According to r2SCAN meta-GGA, PdTe2 in R-3m, no. 166 has a magnetization M of 0.0 μB per atom.

According to r2SCAN+rVV10, Zn4SnO5 in R-3m, no. 166 (remark: the magnetic order is undecided) has a maximum local moment m_max of 0.23 Bohr magnetons, a saturation magnetization of 0.00 T, a magnitude of the spin polarisation of the Fermi-level density of states of 0.00 % and an energy gain of the FM state over the most stable alternative spin configuration of -1 meV per magnetic atom.

At the r2SCAN+rVV10 level, AgAuCF6 in P-1 shows a calculated density of 5.91 g/cm³, an E_hull (compound itself excluded from the hull) of 46 meV/atom and a DOS at EF of 0.09 per eV per atom.

At the HSE06 with spin-orbit coupling level, Ag2Se in P-3m1, no. 164 shows an energy gap Eg from HSE06 with spin-orbit interaction of 0.00 eV and a signed inversion gap at the HSE06 level (positive if normal, negative if inverted) of -0.53 eV.

At the r2SCAN meta-GGA level, ZnGa2O2 in P2_1/c, no. 14 shows a calculated density of 5.45 g/cm³, an E_hull (compound itself excluded from the hull) of 55 meV/atom, a cohesive energy of the solid of 3.93 eV atom⁻¹ and a DOS at EF of 0.06 per eV per atom.

At the r2SCAN meta-GGA level, GaZr3N5 in P6_3/mmc, no. 194 shows a magnetization M of 0.0 μB per atom.

According to r2SCAN+rVV10, SiS2 in P2_1/c, no. 14 has a magnetization M of 0.0 μB per atom.

In the lab, Sn (I41/amd) shows a cohesive energy of 3.14 eV per atom (0 K). In the lab, Sn (white tin (tetragonal), I41/amd) shows a density of 7.31 g/cm³. According to r2SCAN+rVV10, simple hexagonal Sn (NM calculation) has a calculated density of 7.29 g/cm³, a cohesive energy of the solid of 3.39 eV atom⁻¹ and a DOS at EF of 0.464 per eV per atom.

According to r2SCAN meta-GGA, MgZrS3 in R-3, no. 148 has a compression modulus of 78 GPa.

At the r2SCAN+U level, SrNi2O4 in P2_1/m, no. 11 shows a compression modulus of 129 GPa.

At the r2SCAN+rVV10 level, rhombohedral Sb2Se3 in R-3m shows a computed difference between the minimum direct gap and the fundamental band gap of the freestanding monolayer of 0.26 eV, an ionisation energy of a free-standing layer of 5.59 eV, a work function difference ΔΦ between the two faces of a free-standing layer of 0.00 eV, a computed band gap increase from bulk to freestanding monolayer of 0.62 eV and a net magnetic moment per unit area of a freestanding monolayer of 0 μB per nm².

Experimentally, FeTe2 (frohbergite, Pnnm) has a density of 8.057 g/cm³ (calculated from X-ray cell). At the rev-vdW-DF2 level, FeTe2 in P-3m1, no. 164 shows a calculated density of 7.44 g/cm³, an E_hull (compound itself excluded from the hull) of 120 meV/atom and a DOS at EF of 0.75 per eV per atom.

At the r2SCAN meta-GGA level, Sn3As8 in I2_13, no. 199 shows a ΔEf of 0.0 eV atom⁻¹.

According to GGA-PBEsol, the (110) facet of V3Mn3C in Fd-3m, no. 227 has a γ_surf of 3.3 J/m^2.

At the r2SCAN meta-GGA level, CuGa2Si2N5 in Cmc2_1, no. 36 shows a magnetization M of 0.0 μB per atom.

At the r2SCAN meta-GGA level, Hf2FeP in P2_1/m, no. 11 shows a maximum local moment m_max of 0.98 Bohr magnetons, a saturation magnetization of 0.00 T and a magnitude of the spin polarisation of the Fermi-level density of states of 0.00 %.

At the r2SCAN meta-GGA level, the (210) facet of TiNiSi-type MnCoSi shows an electron work function of 4.7 eV.

According to r2SCAN meta-GGA, AgGaSiO5 in P4/nmm (remark: the magnetic order is undecided) has a magnetization M of 0.2 μB per atom.

According to r2SCAN+rVV10, PdScTe3 in P-6m2, no. 187 (NM calculation) has a ΔEf of -0.8 eV atom⁻¹.

According to r2SCAN meta-GGA, SrPtAs2O5 in Pnma, no. 62 has a calculated density of 6.14 g/cm³, an E_hull (compound itself excluded from the hull) of 8 meV/atom and a cohesive energy of the solid of 4.80 eV atom⁻¹.

According to r2SCAN meta-GGA, NbV4Ga3 in Im-3m, no. 229 has a calculated density of 7.04 g/cm³, an E_hull (compound itself excluded from the hull) of 71 meV/atom, a cohesive energy of the solid of 4.46 eV atom⁻¹ and a DOS at EF of 0.79 per eV per atom.

According to r2SCAN meta-GGA, HfV3Al12 in P4_2/mnm, no. 136 has a calculated density of 4.50 g/cm³, an E_hull (compound itself excluded from the hull) of 24 meV/atom, a cohesive energy of the solid of 4.31 eV atom⁻¹ and a DOS at EF of 0.24 per eV per atom.

According to r2SCAN meta-GGA, Cd3Be2O5 in P-42_1m, no. 113 has a calculated density of 6.73 g/cm³, an E_hull (compound itself excluded from the hull) of 42 meV/atom, a cohesive energy of the solid of 4.40 eV atom⁻¹ and a DOS at EF of 0.02 per eV per atom.

At the LAK level, Zn3Si5P6 in R3, no. 146 shows a shear modulus of 63 GPa and a Young's modulus (Y) of 153 GPa.